First-principles data

Compound & Space group & Case & Method & Remark & Result \\
\hline
Hf2BN & Cmcm & neutral Hf vacancy (7-fold site), calculated in a cell of 32 atoms & HSE & - & density of states N(E) averaged over approximately EF ± 0.4 eV 0.229 states/eV per atom \\
Ta2W2S3Se5 & Pm & neutral W vacancy (next to 1 S and 5 Se), calculated in a cell of 24 atoms & rVV10 & - & density of states N(E) averaged over approximately EF ± 0.4 eV 0.542 states/eV per atom \\
Sc2CuGa2 & C2/m & neutral Cu antisite on the Sc site (10-fold site), calculated in a cell of 30 atoms & GGA-PBEsol & - & density of states N(E) averaged over approximately EF ± 0.4 eV 0.633 states/eV per atom \\
YSi3 & I4/mmm & - & r²SCAN & - & density of states N(E) averaged over approximately EF ± 0.4 eV 0.342 states/eV per atom \\
Ag2In3Bi & Fmm2 & neutral Bi vacancy, calculated in a cell of 36 atoms & HSE12s & - & density of states N(E) averaged over approximately EF ± 0.4 eV 0.360 states/eV per atom \\
Zr3Cr8Al & P3m1 & - & r²SCAN+SOC & - & density of states N(E) averaged over approximately EF ± 0.4 eV 0.942 states/eV per atom \\
Ca5Ge3 & I4/mcm & Sb substituting for Ge (8-fold site), 1 in 12 & rSCAN & - & density of states N(E) averaged over approximately EF ± 0.4 eV 0.301 states/eV per atom \\
BaCaMn2O5 & P4/mmm & neutral Mn vacancy, calculated in a cell of 36 atoms & r²SCAN & not the ground state & density of states N(E) averaged over approximately EF ± 0.4 eV 0.129 states/eV per atom; spin polarization near the Fermi level 99.92 %; net spin magnetic moment per cell 25 Bohr magnetons; largest single-site spin moment (m_max) 3.513 Bohr magnetons \\
AgCu2O4 & C2/c & N on the O site, 1-in-16 replacement & LDA & - & density of states N(E) averaged over approximately EF ± 0.4 eV 0.387 states/eV per atom \\
LaMgPd2Hg & F222 & - & mBEEF & - & density of states N(E) averaged over approximately EF ± 0.4 eV 0.516 states/eV per atom \\
MgSc2RuC & P4/mmm & neutral Sc vacancy, calculated in a cell of 30 atoms & GGA-PBEsol & - & density of states N(E) averaged over approximately EF ± 0.4 eV 0.459 states/eV per atom \\
Y5Ir2Ga & Fmmm & Ta on the Y site (3-fold site), 1-in-20 replacement & r²SCAN & - & density of states N(E) averaged over approximately EF ± 0.4 eV 0.872 states/eV per atom \\